DFT results

Sc3Ga2N5 (R-3m) | PBE | crystallographic density Dx: 5.282 g cm⁻³ | mean nearest-neighbour distance: 2.201 Å | a-axis lattice constant: 3.153 Å | c: 37.71 Å | avg. NN distance at the Ga site (6 neighbors): 2.180 Å
VPt3S8 (P2/m) | PBE+D3(BJ) | crystallographic density Dx: 7.084 g cm⁻³ | mean nearest-neighbour distance: 2.383 Å | a-axis lattice constant: 4.916 Å | unit-cell parameter b: 3.503 Å | c: 12.15 Å | cell angle beta (conventional cell): 90.01 degrees
WNb3 (R-3m) | r²SCAN | crystallographic density Dx: 11.08 g cm⁻³ | mean nearest-neighbour distance: 2.820 Å | a-axis lattice constant: 9.206 Å | c: 2.833 Å | avg. NN distance at the Nb site (8 neighbors): 2.823 Å
PdAl (Pnma) | r²SCAN | crystallographic density Dx: 7.713 g cm⁻³ | mean nearest-neighbour distance: 2.567 Å | a-axis lattice constant: 4.991 Å | unit-cell parameter b: 4.393 Å | c: 5.240 Å | avg. NN distance at the Al site (8 neighbors): 2.680 Å; vs measured: PdAl (rhombohedral, R-3): density = 7.75 g/cm³ (298 K, X-ray density, X-ray diffraction)